{"formula": "PuSe", "sg": "Pm-3m", "xc": "WC", "remark": "doubtful: the average over energy may be far from the value at the Fermi level itself, and can even change the other way", "electronic DOS in a window of about ±0.2 eV centered on the Fermi energy [states/eV per atom]": 1.697, "average electron speed at the Fermi level [10⁵ m/s]": 1.045}
{"formula": "Hf2Si (dihafnium silicide)", "sg": "I4/mcm, no. 140", "case": "-3% uniaxial strain along [100]", "xc": "r2SCAN", "volume [Å3/atom]": 18.2}
{"formula": "Mg2CdCu4O7", "sg": "R3m, no. 160", "xc": "r2SCAN", "electronic DOS in a window of about ±0.4 eV centered on the Fermi energy [states/eV per atom]": 0.695}
{"formula": "MnNiSn", "sg": "P6_3/mmc, no. 194", "xc": "PBEsol", "B0 [GPa]": 130}
{"formula": "Sc4PTeSeS", "sg": "P2/m", "xc": "PET-OMAD-S (machine-learned potential)", "polycrystalline shear modulus in the Voigt-Reuss-Hill approximation [GPa]": 56.93, "Young's modulus E in the Hill approximation [GPa]": 140.7, "Poisson's ratio (Voigt–Reuss–Hill average)": 0.235, "vL (polycrystal) [km/s]": 5.897, "transverse elastic wave velocity in the polycrystal [km/s]": 3.469, "θD^el [K]": 423.7}
{"formula": "In3NbP2Cl2", "sg": "Fmm2, no. 42", "xc": "rev-vdW-DF2", "electronic DOS in a window of about ±0.2 eV centered on the Fermi energy [states/eV per atom]": 0.086}
{"formula": "GeSi5", "sg": "P-3m1, no. 164", "xc": "GLLB-SC", "average electron effective mass [m0]": 0.28}
{"formula": "LiCa2AgCl6", "sg": "R3, no. 146", "xc": "PBEsol", "volume [Å3/atom]": 23.7}
{"formula": "Sc2Ni2Zn", "sg": "Immm, no. 71", "case": "at 4 GPa", "xc": "r2SCAN", "unit-cell edge length a [Å]": 4.043, "lattice parameter b [Å]": 5.098, "c-axis lattice parameter [Å]": 7.372, "density ρ [g cm⁻³]": 5.960, "average nearest-neighbour interatomic distance [Å]": 2.455, "shortest Ni–X distance (X in the first shell) [Å]": 2.327}
{"formula": "ZrRh2Ga", "sg": "Fm-3m, no. 225", "xc": "HSE06", "remark": "doubtful: it includes the strain energy of another functional's geometry", "E_f [eV/atom]": -1.09}
{"formula": "Pt4NiAl2Ru3", "sg": "Amm2, no. 38", "xc": "MACE-MPA-0 (machine-learned potential)", "polycrystalline shear modulus in the Voigt-Reuss-Hill approximation [GPa]": 94.91, "Young's modulus E in the Hill approximation [GPa]": 250.3, "Poisson's ratio (Voigt–Reuss–Hill average)": 0.319, "vL (polycrystal) [km/s]": 5.049, "transverse elastic wave velocity in the polycrystal [km/s]": 2.604, "θD^el [K]": 358.6}
{"formula": "1T-vanadium disulfide", "sg": "P-3m1, no. 164", "case": "at 3 GPa", "xc": "r2SCAN+D3(BJ)", "electronic DOS in a window of about ±0.2 eV centered on the Fermi energy [states/eV per atom]": 0.693, "average electron speed at the Fermi level [10⁵ m/s]": 3.328}
{"formula": "Na2HgSnSe4", "sg": "I-42m, no. 121", "xc": "LDA", "average electron effective mass [m0]": 0.17}
{"formula": "W3VSe8", "sg": "P-6m2, no. 187", "case": "-1.6% biaxial strain in the (10-10) plane", "xc": "PBEsol+DMFT", "largest paramagnetic-state d-shell local moment at long times [μ_B]": 0.567, "max. d-shell μ_inst [μ_B]": 1.879, "quasiparticle mass enhancement factor m*/mb": 1.511}
{"formula": "Zr2FeSi2", "sg": "C2/m, no. 12", "xc": "PET-OMat-S (machine-learned potential)", "E_f [eV/atom]": -0.84}
{"formula": "weberite-type La3NbO7", "sg": "Pnma, no. 62", "case": "-2.4% biaxial strain in the (100) plane", "xc": "PBEsol", "hole conductivity effective mass (directional harmonic mean) [m0]": 2.112, "elastic strain energy [meV per atom]": 10.27, "average in-plane normal stress (+ tensile, − compressive) [GPa]": -4.698}